Simulation summary

- Au3Zn in P63/mmc: vdW-DF3-opt1 density of states within about 0.2 eV of the Fermi energy 0.293 states/eV per atom
- Ca₂N₂Ru in #139: SCAN+rVV10 (remark: doubtful) density of states within about 0.2 eV of the Fermi energy 0.407 states/eV per atom
- Ge₂IrMg₄Pd in #187: DFT-r2SCAN density of states within about 0.2 eV of the Fermi energy 0.161 states/eV per atom
- Ru₃V₂Zn in #123, [001] axis strained by -2.4%, remaining dimensions unchanged: AM05 density of states within about 0.2 eV of the Fermi energy 0.675 states/eV per atom
- Ge₂Pb in #164, lattice fixed to that of SnGe₂: DFT-r2SCAN density of states within about 0.2 eV of the Fermi energy 0.102 states/eV per atom
- Au3In in I4/mmm: WC density of states within about 0.2 eV of the Fermi energy 0.314 states/eV per atom, average Fermi velocity 11.14 10⁵ m/s
- AlCuGaZr in #47: DFT-r2SCAN density of states within about 0.2 eV of the Fermi energy 0.345 states/eV per atom, average Fermi velocity 6.076 10⁵ m/s, free-carrier plasma energy averaged over all directions 4.956 eV, direction-averaged ρλ 14.67 10⁻¹⁶ Ω m²
- Y2PtAg in Amm2: SOGGA density of states within about 0.2 eV of the Fermi energy 0.626 states/eV per atom, average Fermi velocity 4.492 10⁵ m/s